Computed values

| Crystal | Space group | Case | Functional | Mean radial displacement of the defect's first coordination shell (positive outward) [angstrom] | Largest host-atom relaxation distance [angstrom] |
|---|---|---|---|---|---|
| Y3PBi2 | P-3m1 | neutral Y vacancy (next to 3 Bi and 3 P), 24-atom cell | r2SCAN | 0.002 | 0.148 |
| MgZr2Al | P4/mmm | neutral Al-on-Mg antisite defect, 36-atom cell | r2SCAN | -0.045 | 0.058 |
| Ti4Pt4GeSi3 | R3m | neutral Pt-on-Ti antisite (site 1 of 4), 36-atom cell | r2SCAN | 0.047 | 0.290 |
| Ca2CoNiN2 | Pmmm | neutral N vacancy (next to 2 Ni), 24-atom cell | r2SCAN | -0.019 | 0.029 |
| Fe7Co | I4/mmm | neutral Co vacancy, 32-atom cell | r2SCAN | -0.077 | 0.077 |
| Sr2ScSbO6 | C2/m | neutral O vacancy (4-fold site), 30-atom cell | r2SCAN | -0.049 | 0.390 |
| Ta5WAl2C4 | P-3m1 | neutral W vacancy, 48-atom cell | r2SCAN | 0.012 | 0.072 |
| W3MoO8 | Cm | neutral W vacancy (site 1 of 3), 36-atom cell | r2SCAN | 0.083 | 0.358 |
| Ti3Ir2CuGaAl2 | Amm2 | neutral Ga-on-Al antisite, 27-atom cell | r2SCAN | -0.002 | 0.030 |
| ZrI3 | P-31m | neutral I vacancy, 24-atom cell | r²SCAN+D3(BJ) | 0.157 | 0.211 |
| Ir4NiCuGa2 | P4/mmm | neutral Cu vacancy, 32-atom cell | PBEsol | -0.014 | 0.034 |
| NbIr2Rh | P4/mmm | neutral Ir-on-Nb antisite defect, 32-atom cell | r2SCAN | -0.017 | 0.024 |